Computed values

Bi₃Te₂Se [P3m1], neutral v_Bi (site 3 of 6), 36-atom cell by PBE+D3(BJ) → net spin moment of the cell 0.974 μB, largest spin moment on one atom 0.065 μB
Au₂Cs₂Br₃Cl₃ [Fmm2] by vdW-DF2 (remark: doubtful: it includes the strain energy of another functional's geometry) → formation energy -1.2 eV per atom